First-principles data

- Ru(0001) (bare) versus SiOCH, represented by methylated amorphous SiO2 with 2.8 Si–CH3 and 1.4 OH per nm², initial uptake of bis(ethylcyclopentadienyl)ruthenium after the inhibitor chlorotrimethylsilane (100 Pa; a full layer wherever it stays), precursor at 10 Pa: transition-state theory on r²SCAN+rVV10 (no better than guessing on published processes) (remark: this method missed its lab check on sticking probabilities; first steps on ideal surfaces, not a film's selectivity; one patch of a glass that a learned potential made; the limits are for a further step that takes 1 s or no time; the slab may have a lower form; this approach missed its lab check on selectivity; uptake on Ru(0001) may be too high; uptake on SiOCH may be too high) lower bound on the base-10 logarithm of the uptake rate on Ru(0001) relative to SiOCH at 150 °C 18.8, upper limit of log10 of the uptake rate on Ru(0001) over that on SiOCH at 150 °C 22.8